formation of [Ce(C2H3O2)2(H2O)6]²⁺ and 2 H2O from [Ce(C2H4O2)(OH)(H2O)7]³⁺ and C2H3O2⁻ in aqueous solution, ligand, in any protonation state: acetate by PBE0-D3(BJ)/SMD//B3LYP-D4 with no outer waters (remark: the same calculation in ωB97M-V/SMD missed its lab check; the method's mean absolute error on like measurements is 10.0 log units) -> log10 of the binding constant at 25 °C 13.4
[CoBr(H2O)5]⁺ + Br⁻ ⇌ [CoBr2(H2O)4] + H2O in water by r²SCAN-D4/SMD//B3LYP-D4 with no outer waters (remark: the same calculation in ωB97M-V/SMD missed its lab check; the method's mean absolute error on like measurements is 10.1 log units) -> log10 of the binding constant at 25 °C 4.8
[Fe(H2O)6]³⁺ + C6H6NO6³⁻ ⇌ [Fe(C6H6NO6)(H2O)2] + 4 H2O (aq), ligand, in any protonation state: nitrilotriacetate by LC-ωPBE-D3(BJ)/SMD//B3LYP-D4 with no outer waters (remark: the same calculation in ωB97M-V/SMD missed its lab check; the method's mean absolute error on like measurements is 10.4 log units) -> log10 of the binding constant at 25 °C 53.7
aqueous-phase ligand exchange [Ag(C3H4N2)(OH)] + C3H3N2⁻ ⇌ [Ag(C3H3N2)2]⁻ + H2O, ligand, in any protonation state: pyrazole by ωB97M-V/SMD//B3LYP-D4 with 12 explicit outer waters plus a DLPNO-CCSD(T) correction found without them (remark: the same calculation in ωB97M-V/SMD missed its lab check; the method's mean absolute error on like measurements is 2.3 log units) -> log10 of the binding constant at 25 °C 7.2
the aqueous equilibrium [HfF3(H2O)5]⁺ + F⁻ ⇌ [HfF4(H2O)4] + H2O by ωB97M-V/SMD//B3LYP-D4 with 12 explicit outer waters (remark: this method missed its lab check; the method's mean absolute error on like measurements is 2.5 log units) -> log10 of the binding constant at 25 °C 3.8, standard Gibbs energy of reaction at 25 °C -21.9 kJ/mol
formation of [Ga(C5H10NO2S)(H2O)4]²⁺ and 2 H2O from [Ga(H2O)6]³⁺ and C5H10NO2S⁻ in aqueous solution, ligand, in any protonation state: L-methioninate by ωB97M-V/C-PCM//B3LYP-D4 with no outer waters (remark: the same calculation in ωB97M-V/SMD missed its lab check) -> log10 of the binding constant at 25 °C 31.2
[Sn(H2O)5]²⁺(aq) + C2H8N2(aq) ⇌ [Sn(C2H9N2)(OH)(H2O)3]²⁺(aq) + H2O, ligand, in any protonation state: ethylenediamine by r²SCAN-D4/SMD//B3LYP-D4 with no outer waters (remark: the same calculation in ωB97M-V/SMD missed its lab check; the method's mean absolute error on like measurements is 10.1 log units) -> log10 of the binding constant at 25 °C 12.7
complexation equilibrium [Co(H3SiO4)(H2O)5]²⁺ + H3SiO4⁻ ⇌ [Co(H3SiO4)2(H2O)4]⁺ + H2O in water, ligand, in any protonation state: silicate by r²SCAN-D4/SMD//B3LYP-D4 with no outer waters (remark: the same calculation in ωB97M-V/SMD missed its lab check; the method's mean absolute error on like measurements is 10.1 log units) -> log10 of the binding constant at 25 °C 17.4
reaction [Ag(C3H2O4)(H2O)2]⁻(aq) + C3H2O4²⁻(aq) ⇌ [Ag(C3H2O4)2]³⁻(aq) + 2 H2O, ligand, in any protonation state: malonate by LC-ωPBE-D3(BJ)/SMD//B3LYP-D4 with no outer waters (remark: the same calculation in ωB97M-V/SMD missed its lab check; the method's mean absolute error on like measurements is 10.4 log units) -> log10 of the binding constant at 25 °C 3.6
displacement of 2 H2O from aqueous [Ir(H2O)6]³⁺ by one C3H2O4²⁻ ion to form [Ir(C3H2O4)(H2O)4]⁺, ligand, in any protonation state: malonate by ωB97M-V/SMD//B3LYP-D4 with no outer waters (remark: this method missed its lab check; the method's mean absolute error on like measurements is 9.3 log units) -> log10 of the binding constant at 25 °C 26.9, standard Gibbs energy of reaction at 25 °C -153.3 kJ/mol
aqueous-phase ligand exchange [Cu(C2H4NO2)2(H2O)] + C2H4NO2⁻ ⇌ [Cu(C2H4NO2)3]⁻ + H2O, ligand, in any protonation state: glycinate by r²SCAN-D4/SMD//B3LYP-D4 with no outer waters (remark: the same calculation in ωB97M-V/SMD missed its lab check; the method's mean absolute error on like measurements is 10.1 log units) -> log10 of the binding constant at 25 °C 2.1
[Mn(C3H4N2)(H2O)5]²⁺(aq) + C3H4N2(aq) ⇌ [Mn(C3H4N2)2(H2O)4]²⁺(aq) + H2O, ligand, in any protonation state: imidazole by PBE0-D3(BJ)/SMD//B3LYP-D4 with 12 explicit outer waters (remark: the same calculation in ωB97M-V/SMD missed its lab check; the method's mean absolute error on like measurements is 3.3 log units) -> log10 of the binding constant at 25 °C 2.7
the aqueous equilibrium [Cd(C2H7NO)(H2O)4]²⁺ + C2H7NO ⇌ [Cd(C2H7NO)2(H2O)2]²⁺ + 2 H2O, ligand, in any protonation state: ethanolamine by PBE0-D3(BJ)/SMD//B3LYP-D4 with 12 explicit outer waters (remark: the same calculation in ωB97M-V/SMD missed its lab check; the method's mean absolute error on like measurements is 3.3 log units) -> log10 of the binding constant at 25 °C 3.5
[Au(C2H3N3)(H2O)3]³⁺(aq) + C2H3N3(aq) ⇌ [Au(C2H3N3)2(H2O)2]³⁺(aq) + H2O, ligand, in any protonation state: 1,2,4-triazole by ωB97M-V/SMD//B3LYP-D4 with no outer waters (remark: this method missed its lab check; the method's mean absolute error on like measurements is 9.3 log units) -> log10 of the binding constant at 25 °C 13.2, standard Gibbs energy of reaction at 25 °C -75.2 kJ/mol
ligand substitution in water ([Bi(C2O4)(H2O)6]⁺ + C2O4²⁻ ⇄ [Bi(C2O4)2(H2O)3]⁻ + 3 H2O), ligand, in any protonation state: oxalate by DLPNO-CCSD(T)/CBS//B3LYP-D4 plus ωB97M-V/SMD solvation with no outer waters (remark: the same calculation in ωB97M-V/SMD missed its lab check; the method's mean absolute error on like measurements is 9.5 log units) -> log10 of the binding constant at 25 °C 18.0
complexation equilibrium [Ba(H2O)9]²⁺ + C2H3O2⁻ ⇌ [Ba(C2H3O2)(H2O)8]⁺ + H2O in water, ligand, in any protonation state: acetate by ωB97M-V/SMD//B3LYP-D4 with no outer waters (remark: this method missed its lab check; the method's mean absolute error on like measurements is 9.3 log units) -> log10 of the binding constant at 25 °C 2.9, standard Gibbs energy of reaction at 25 °C -16.7 kJ/mol
[CuI(H2O)4]⁺ + I⁻ ⇌ [CuI2(H2O)3] + H2O in water by PBE0-D3(BJ)/SMD//B3LYP-D4 with 12 explicit outer waters (remark: the same calculation in ωB97M-V/SMD missed its lab check; the method's mean absolute error on like measurements is 3.3 log units) -> log10 of the binding constant at 25 °C -1.9
the aqueous equilibrium [Fe(H2O)6]³⁺ + C5H10NO2S⁻ ⇌ [Fe(C5H11NO2S)(OH)(H2O)4]²⁺ + H2O, ligand, in any protonation state: L-methioninate by PBE0-D3(BJ)/SMD//B3LYP-D4 with 12 explicit outer waters (remark: the same calculation in ωB97M-V/SMD missed its lab check; the method's mean absolute error on like measurements is 3.3 log units) -> log10 of the binding constant at 25 °C 10.3